Ac2RuO6H (space group P21/c) by r2SCAN meta-GGA -> 6d orbital population per Ac atom (occupied states) 1.0, centre of gravity of the occupied Ac 6d states with respect to the top of the valence band -3.03 eV, 5f orbital population per Ac atom (occupied states) 0.4, centre of gravity of the occupied Ac 5f states with respect to the top of the valence band -2.48 eV, 4d orbital population per Ru atom (occupied states) 5.5, centre of gravity of the occupied Ru 4d states with respect to the top of the valence band -3.93 eV